Computed values

* a-InGaZnO (In:Ga:Zn = 4:2:3), O atom (neighbours Ga at 1.81 Å (which has 4 O), Ga at 1.85 Å (4 O), Zn at 2.13 Å (4 O), In at 2.35 Å (6 O); 3.1 Å from the defect) at an O vacancy (charge +2; the missing O was bonded to 1 In, 1 Ga and 2 Zn; nearest metals Zn at 2.3 Å, Zn at 2.3 Å, Ga at 2.9 Å, Ga at 3.2 Å and In at 3.7 Å): r2SCAN with a full core hole (remark: such values missed their lab check; a learned potential made the glass; includes a lasting rearrangement of the glass) oxygen K-edge absorption threshold shift ΔE relative to the same atom in the absence of the defect 0.16 eV, change in oxygen K-edge X-ray absorption centroid energy from that of the same atom without the defect -0.07 eV
* amorphous InGaZnO4, O atom (of a hydroxyl; neighbours Zn at 1.93 Å (which has 4 O), In at 2.08 Å (6 O); H at 0.986 Å; 0.99 Å from the defect) at interstitial H (charge +1; as a hydroxyl; nearest metals Zn at 2.5 Å, In at 2.6 Å, Ga at 3.0 Å, In at 3.0 Å and In at 3.2 Å): r2SCAN with a full core hole (remark: such values missed their lab check; a learned potential made the glass; includes a lasting rearrangement of the glass) oxygen K-edge absorption threshold shift ΔE relative to the same atom in the absence of the defect 1.44 eV, change in oxygen K-edge X-ray absorption centroid energy from that of the same atom without the defect 0.94 eV